hexagonal LiAsF6·3H2O (P63mc), (10-10) surface plane / r²SCAN+rVV10 / surface energy σ: 0.23 J/m²
orthorhombic ZnSiAsP (I212121), (110) surface plane / r2SCAN meta-GGA / surface energy σ: 0.86 J/m²
monoclinic Cu2TeSe2 (C2/m), (11-2) surface plane / r²SCAN+rVV10 / surface energy σ: 0.11 J/m²
tetragonal TlICl4 (I4/mcm), (100) surface plane / r2SCAN meta-GGA / surface energy σ: 0.10 J/m²